Q: What does DFT (r2SCAN) give for a trigonal erbium oxyselenide(0001) slab (P3̄m1, #164) (outermost layer O, subsurface Er) (remark: 4f levels left out)?
A: The direction-averaged surface stress (tensile positive) is 4.6 N/m.

Task: estimate the DFT (r2SCAN) result for a hexagonal Ti₆Bi₂As(101̄0) slab (P6̄2m, #189) (outermost layer Ti, subsurface Bi).
Answer: direction-averaged surface stress (tensile positive) 1.5 N/m

Q: What does r2SCAN+U give for a trigonal InAlVF₆(0001) slab (P312, #149) (outermost layer half a layer of In, subsurface 3 F)?
A: The direction-averaged surface stress (tensile positive) is 0.2 N/m.

Task: estimate the DFT (r2SCAN) result for a tetragonal Fe₈Pt(100) slab (I4/mmm, #139) (outermost layer 3 Fe, subsurface Fe₂Pt).
Answer: direction-averaged surface stress (tensile positive) 2.7 N/m